Q: What does DFT-HSE06 give for the (111) surface of vacancy-ordered double perovskite Cs2TeCl6 (Fm-3m) (12.5 Å film)?
A: The ionization energy is 6.75 eV.

Task: estimate the HSEsol result for the orthorhombic Hf2 K1 La1 O6(100) surface (Imm2) (5.9 Å thick).
Answer: ionization energy 6.31 eV

Q: What does PBE+D3(BJ) give for the β-silicon nitride(0001) surface (5.8 Å thick)?
A: The ionization energy is 6.39 eV.

Task: estimate the HSE06@PBE result for the trigonal Al1 As2 Ga2 P1(112̄0) surface (P3m1) (5.9 Å thick).
Answer: ionization energy 5.64 eV

Task: estimate the AM05 result for the chalcopyrite magnesium silicon nitride(110) surface (6.5 Å thick).
Answer: ionization energy 5.18 eV

Q: What does DFT-HSE06 give for the orthorhombic magnesium germanium phosphide(010) surface (Pna2₁) (4.1 Å thick)?
A: The ionization energy is 6.25 eV.

Q: What does DFT-PBE give for the orthorhombic Hf1 Si1 Te4(110) surface (Cmc2₁) (7.6 Å thick)?
A: The ionization energy is 4.70 eV.

Task: estimate the WC result for the trigonal C2 K2 Pd1(112̄0) surface (P3̄m1) (10.4 Å thick).
Answer: ionization energy 2.65 eV

Q: What does revPBE+D3(BJ) give for a nanosheet of rhombohedral Bi1 Sb1 Se1 Te2 (R3m) (3L) (remark: doubtful)?
A: The ionization energy is 4.91 eV.

Q: What does LAK give for the wurtzite cadmium sulphide(112̄0) surface (P6₃mc) (6.2 Å thick)?
A: The ionization energy is 6.42 eV.
Experimentally, CdS (P63mc) has an ionisation energy of 7.21 eV.

Q: What does PBE+D3(BJ) give for the orthorhombic Ba1 O4 Sr1(100) surface (Pmn2₁) (10.1 Å thick)?
A: The ionization energy is 3.39 eV.

Q: What does DFT-PBE give for a nanosheet of Mo1 S4 W1?
A: The ionization energy is 5.83 eV.